First-principles data

With BLYP+D3(BJ), we obtain for trigonal Mg3As2 a shear modulus (Hill average) of 32.41 GPa, a Young's modulus (Hill average) of 83.21 GPa, an elastic constant C11 of 116.5 GPa, an elastic constant C12 of 56.72 GPa and an elastic constant C13 of 30.77 GPa.

Calculations on ordered GaP0.5As0.5 [P-4m2] (on the lattice of In2PAs) with GFN1-xTB (tight binding) yield a shear modulus (Hill average) of 25.25 GPa, a Young's modulus (Hill average) of 58.11 GPa, an elastic constant C11 of 63.75 GPa, an elastic constant C12 of 6.89 GPa, an elastic constant C13 of 12.99 GPa and an elastic constant C33 of 56.54 GPa.

With MACE-MPA-0 (machine-learned potential), we obtain for GeSi7C8 [P3m1] a shear modulus (Hill average) of 153.9 GPa, a Young's modulus (Hill average) of 371.2 GPa, an elastic constant C11 of 438.4 GPa, an elastic constant C12 of 130.6 GPa, an elastic constant C13 of 59.01 GPa and an elastic constant C33 of 518.6 GPa.

With MACE-MPA-0 (machine-learned potential), we obtain for Mo1 N2 Nb1 [P-6m2] a shear modulus (Hill average) of 139.1 GPa, a Young's modulus (Hill average) of 367.1 GPa, an elastic constant C11 of 504.0 GPa, an elastic constant C12 of 255.1 GPa, an elastic constant C13 of 249.2 GPa and an elastic constant C33 of 539.2 GPa.

With DFT (PBEsol), we obtain for Cs2 Hg1 Se1 [Fm-3m] (on the lattice of Cs2HgTe) a shear modulus (Hill average) of 5.55 GPa, a Young's modulus (Hill average) of 13.65 GPa, an elastic constant C11 of 14.82 GPa, an elastic constant C12 of 5.26 GPa and an elastic constant C44 of 6.13 GPa.

With PET-OMat-S (machine-learned potential), we obtain for Li8 O6 Sn1 [P63cm] a shear modulus (Hill average) of 41.89 GPa, a Young's modulus (Hill average) of 104.8 GPa, an elastic constant C11 of 121.5 GPa, an elastic constant C12 of 51.68 GPa, an elastic constant C13 of 41.43 GPa and an elastic constant C33 of 118.2 GPa.

Calculations on Co4 Fe7 Ni3 [Pm] with EAM (force field) yield a shear modulus (Hill average) of 44.65 GPa, a Young's modulus (Hill average) of 121.1 GPa, a Poisson's ratio (Hill average) of 0.356, a longitudinal speed of sound in a polycrystal of 4.888 km/s, a transverse speed of sound in a polycrystal of 2.309 km/s and an elastic Debye temperature of 344.0 K.

Calculations on Cd2 Mg1 Se4 Zn1 [Pm] with MACE-MPA-0 (machine-learned potential) yield a shear modulus (Hill average) of 16.38 GPa and a Young's modulus (Hill average) of 43.74 GPa.